Simulation summary

crystal & symmetry & system & functional & remark & result & experiment \\
\hline
MgCd2ZnSe4 & Pmm2 & - & r²SCAN & - & computed direct gap E_g,dir 1.660 eV & - \\
TiRh2Ge2 & I4/mmm & +1% biaxial strain in the (001) plane & r²SCAN & - & V/N 16.1 A^3/atom & - \\
IrSi2 & Pnnm & - & GGA-PBEsol & - & min. optical phonon freq. at Γ (imag. as negative) 51.66 cm^-1 & - \\
SrTiPt & P4/nmm & - & SevenNet-l3i5 (machine-learned potential) & without LO-TO splitting & highest optical phonon frequency at Γ 208 cm^-1 & - \\
tetragonal SrHfO3 & I4/mcm & +1.5% biaxial strain in the (100) plane & r²SCAN & - & length of lattice vector c 8.419 Å; crystal density 7.482 g/cm3; average nearest-neighbor distance 2.196 Å; minimum first-shell distance around Hf 2.078 Å; longest Hf bond length in the first coordination shell 2.105 Å; ε_⊥ (normal to the (100) plane) -1.043 % & unstrained SrHfO3 (orthorhombic perovskite, Pnma): density 7.6 g/cm³ \\
HfZr2B2 & C2/m & - & optB88-vdW & - & electronic density of states near the Fermi level (within about 0.4 eV) 0.672 states/eV per atom & - \\
TaNbSSe3 & P3m1 & - & HSE06+D3(BJ) & - & C33 83.73 GPa; C44 10.76 GPa; ν_H 0.284 & - \\
CuCNSe & P6_3mc & - & WC & - & computed electronic band gap 1.99 eV & - \\
Ru2Rh4In5Ga & I4mm & +3% uniaxial strain along [110], other dimensions held & r²SCAN & without LO-TO splitting & highest optical phonon frequency at Γ 219 cm^-1 & - \\
Ba2LuO3Br & P4/nmm & - & r²SCAN & - & hole eff. mass (directional harmonic avg.) 1.509 m_e & - \\
Ta4GeSn3 & Cmmm & - & GGA-PBEsol & - & V/N 18.7 A^3/atom & - \\
SrIr3B2 & P6/mmm & - & PBEsol+SOC & - & electronic density of states near the Fermi level (within about 0.2 eV) 0.172 states/eV per atom & - \\
PbTaO3 & Pm-3m & - & GGA-PBEsol & - & min. optical phonon freq. at Γ (imag. as negative) 55.62 cm^-1 & - \\
ZrTe2 (zirconium ditelluride) & R-3m & pressure: 4.5 GPa & r2SCAN+D3(BJ)-ATM+SOC & - & computed electronic band gap 0.00 eV & - \\
HfV3Si2C6 & P3m1 & - & GGA-PBEsol & - & min. optical phonon freq. at Γ (imag. as negative) 39.69 cm^-1 & - \\
TaFeRu2 & P4/mmm & - & GGA-PBEsol & - & electronic density of states near the Fermi level (within about 0.4 eV) 1.080 states/eV per atom; spin polarisation in the vicinity of the Fermi level -25.23 %; highest Gamma-point phonon wavenumber of the calculated cell 241.5 cm^-1; largest on-site spin moment 1.795 Bohr magnetons & - \\